Simulation summary

a SrCaVF6(10-10) slab in P-31c (outermost layer Ca (out of CaVF2), subsurface 2 F, VF2 (out of CaVF2) and 2 F) was studied in r2SCAN+U, where its moment within spheres of topmost atoms (V) equals 2.26 μB. a FeMo3S4(100) slab in P-1 (outermost layer Fe, subsurface S) was studied in r²SCAN, where its moment within spheres of topmost atoms (Fe) equals 3.06 μB. Within r²SCAN, a ScMn2(010) slab in Cmcm (outermost layer Mn, subsurface 2 Sc) is found to have a moment within spheres of topmost atoms (Mn) of 4.04 μB. Within r2SCAN+U, a MgV2O4(110) slab in I4_1/a (outermost layer half a plane of Mg, subsurface V2O4, pattern: 1 of 2 that end so) is found to have a moment within spheres of topmost atoms (V) of 1.46 μB.